First-principles data

crystal & space group & method & electronic permittivity & refractive index & birefringence & reflectance below the gap & electronic polarisability [Å³ per formula unit] \\
\hline
orthorhombic ZnAlCrS4 & Imma & DFT-HSE06 & 6.52 & 2.55 & 0.094 & 0.191 & 19.4 \\